Simulation summary

formula	space group	system	theory	remark	result
Ag6Cr2O8BrCl	P4mm	-3% uniaxial strain parallel to [100]	LDA	-	elastic strain energy 2.364 meV per atom; stress along the uniaxial loading direction (positive for tension) -1.736 GPa
half-Heusler HfNiSi	-	(001) plane strained biaxially by -0.75%	PBEsol	-	elastic strain energy 1.966 meV per atom; avg. in-plane stress (+ = tension) -2.506 GPa
Hf2ZrTiO8	P2	+0.8% uniaxial strain parallel to [001]	PBE	-	elastic strain energy 0.230 meV per atom; stress along the uniaxial loading direction (positive for tension) 0.786 GPa
WO3	P-421m	+0.5% uniaxial strain along [110]	MACE-MPA-0 (machine-learned potential)	-	elastic strain energy 0.162 meV per atom; stress along the uniaxial loading direction (positive for tension) 0.829 GPa
SnSiGe2	P-4m2	-2% uniaxial strain parallel to [100]	GFN1-xTB (tight binding)	-	elastic strain energy 2.351 meV per atom; stress along the uniaxial loading direction (positive for tension) -1.416 GPa
FeB-type TiSi	-	(010) plane strained biaxially by +3%	PBEsol	doubtful	elastic strain energy 21.50 meV per atom
high-temperature clinoenstatite (MgSiO3)	C2/c	(001) plane strained biaxially by -1.5%	PET-MAD-S 1.6 (machine-learned potential)	-	elastic strain energy 2.879 meV per atom; avg. in-plane stress (+ = tension) -2.917 GPa
wurtzite GaN	P63mc	+0.5% biaxial strain in the (0001) plane	Stillinger-Weber (force field)	-	elastic strain energy 0.737 meV per atom; avg. in-plane stress (+ = tension) 2.042 GPa